Calculated properties

At the CHGNet 0.3.0+D3(BJ) (machine-learned potential) level, a 2D sheet of CdCl₂ (R3̄m) (1 layer) shows a cleavage energy of 0.16 J m-2.
According to PET-OMat-S+D3(BJ) (machine-learned potential), a 2D sheet of Al₂TeSe (R3m) (4 layers) has a cleavage energy of 0.28 J m-2.
At the PBE+D3(BJ) level, a 2D sheet of ZrTi₂SnTe₈ (P2/m) (2 layers) shows a cleavage energy of 0.54 J m-2.
According to PBEsol+D3, a sheet of Al2SeS (R3m) (2 layers) has a cleavage energy of 0.29 J m-2.